an intermediate of the gas-phase reaction HfCl4 + Si(OH)3(Si(OH)3) → Hf(Si(OH)3)Cl3 + SiCl(OH)3, singlet, whose only reacting bonds are the old Si-Si and the new Si-Cl, off the path; second reactant: a molecular model of an oxygen vacancy, which is an Si-Si bond; surface modeled: silica
functional: ωB97M-V//ωB97X-D3(BJ)
remark: not checked against measurements
ΔH(298 K) relative to separated reactants: -109.6 kJ/mol

the reactant complex of the gas-phase reaction Ru(cyclo[CHCHCHCHN])(EtCp) + C6H5OH → Ru(OC6H5)(cyclo[CHCHCHCHN]) + EtCpH, singlet; second reactant: a molecular model of a phenolic hydroxyl; surface modeled: an oxidised carbon mask, or a resist; EtCpH: 1-ethylcyclopentadiene
functional: PW6B95-D3(BJ)//ωB97X-D3(BJ)
remark: not checked against measurements
ΔH(298 K) relative to separated reactants: -50.4 kJ/mol